PBEsol ΔSCF on r2SCAN+rVV10 geometries gives a C atom (bonded to 3 H and Al, and to Ru of the surface; one of 2 alike) of intact adsorbed AlMe2(OiPr) on clean Ru(0001) (adsorbate coverage of 0.99 per nm²) (remark: not checked against measurements; at best metastable, as a reacted form is lower) a binding-energy shift of the C 1s photoelectron peak, vacuum-referenced by adding the adsorbate-free surface's work function, relative to C attached to 3 H and one Al in gas-phase Me2AlOiPr of -0.94 eV.

DFT-r2SCAN gives an interstitial nitrogen atom complexed with an interstitial nitrogen atom in 4H-silicon carbide (4H polytype, charge 0, C1 symmetry, local vibrational mode: the 3rd highest of 5 found about its light atoms) a ¹⁴N → ¹⁵N isotope shift of the harmonic frequency with both defect N atoms substituted of -15.1 cm-1 and a change in harmonic vibrational frequency when carbon-13 replaces one carbon-12 atom 1.43 Å from the defect's nitrogen of -17.9 cm-1.